Calculated properties

Within BEEF-vdW, B$_{2}$NP (space group P$\bar{4}$m2) is found to have an elastic constant C13 of 109.8 GPa, an elastic constant C33 of 469.9 GPa, an elastic constant C44 of 227.0 GPa, a Poisson's ratio (Hill average) of 0.145, a Vickers hardness (empirical estimate) of 31.43 GPa and a longitudinal speed of sound in a polycrystal of 12.55 km/s.